With r²SCAN, we obtain for a free-standing 2D crystal of In2ZnS4 (remark: doubtful: the smearing may have much effect on the result) an average in-plane Young's modulus Y2D of 103.2 N/m.